First-principles data

HfO2 (Pca21), N on O's site next to Sc on Hf's site, charge +3, spin 1/2, on the O site with 3 Hf at a mean 2.10 Å, about C1 symmetry, nucleus: O with 1 N at 1.34 Å, 1 Sc at 2.14 Å and 2 Hf at 2.36 to 2.81 Å, 1.34 Å from the atom with the most spin by HSE (remark: the electron may be partly the host's own) → ¹⁷O A<sub>iso</sub> -20.1 MHz, anisotropic ¹⁷O hyperfine coupling constant b (A∥ = a + 2b) -35.4 MHz, ¹⁷O quadrupolar coupling constant C<sub>Q</sub> -12.2 MHz, asymmetry parameter η 0.41, net unpaired spin inside the atomic Voronoi polyhedron 0.190 electrons, integrated s spin density inside the atomic PAW sphere 0.003 electrons